Compound, System, Method, Remark, O K-edge XAS cross section at the maximum of the sole peak [Mb]
am-InGaZnO4, "O atom (neighbours Ga at 1.79 Å (which has 4 O), Zn at 1.91 Å (4 O), Zn at 1.93 Å (4 O)), pristine, quenched model 5, 1 eV broadening, energies calibrated against the measured ZnO peak", r2SCAN with half a core hole, not checked against measurements; a learned potential made the glass, 1.26